Calculations on MgLu2O4 (Imma) with PBEsol (remark: doubtful) yield a hole mass (harmonic mean over directions) of 1.580 m_e.

Calculations on orthorhombic La<sub>2</sub>CdPbO<sub>4</sub>Br<sub>2</sub> (Amm2, no. 38) with PBEsol yield a mean electron effective mass of 0.90 m_e.

With HISS, we obtain for trigonal ZrPt<sub>2</sub>S<sub>5</sub>Se (P3m1, no. 156) a calculated band gap of 0.64 eV.

With PBEsol, we obtain for CaMgTe2 (R-3m) an elastic Debye temperature of 258.8 K.

With sX-LDA, we obtain for hexagonal AgCN (P6mm, no. 183) a mean electron effective mass of 0.44 m_e.

With PBEsol+DMFT, we obtain for HfMoGa (P4/nmm) a largest lasting moment of a d shell in the paramagnet of 0.018 μB, a largest instantaneous moment of a d shell of 1.741 μB and a mass enhancement of the quasiparticles of 1.048.

Calculations on tetragonal AlPdAu<sub>6</sub> (I4/mmm, no. 139) with EAM (force field) yield an elastic constant C44 of 44.46 GPa, a Poisson's ratio (Hill average) of 0.410, a longitudinal speed of sound in a polycrystal of 3.440 km/s, a transverse speed of sound in a polycrystal of 1.346 km/s and an elastic Debye temperature of 177.7 K.

Calculations on CaAl2O4 (Fd-3m) with PBEsol yield an elastic constant C44 of 87.65 GPa, a Poisson's ratio (Hill average) of 0.366, a longitudinal speed of sound in a polycrystal of 8.257 km/s, a transverse speed of sound in a polycrystal of 3.798 km/s and an elastic Debye temperature of 577.0 K.

Calculations on rhombohedral ordered BaGa<sub>0.5</sub>Al<sub>0.5</sub> (R3m, no. 160) (biaxially strained by +3% in the (0001) plane) with r²SCAN yield a lowest optical phonon at the zone centre (negative if imaginary) of 52.35 cm⁻¹.

Calculations on quaternary Heusler MnCoNiSn (biaxially strained by +1% in the (001) plane, cell otherwise fixed) with r²SCAN yield a mean distance to the nearest neighbour of 2.632 Å, a shortest distance from Mn to its first shell of neighbours of 2.632 Å and a longest distance from Mn to its first shell of neighbours of 2.632 Å.

With OFR2, we obtain for trigonal Nb<sub>2</sub>Si<sub>3</sub>C<sub>5</sub> (P3m1, no. 156) a formation energy of 0.00 eV/atom.

With PBEsol, we obtain for rhombohedral WV<sub>2</sub>C<sub>2</sub> (R-3m, no. 166) (remark: without LO-TO splitting) a highest zone-center phonon frequency of 650 cm-1.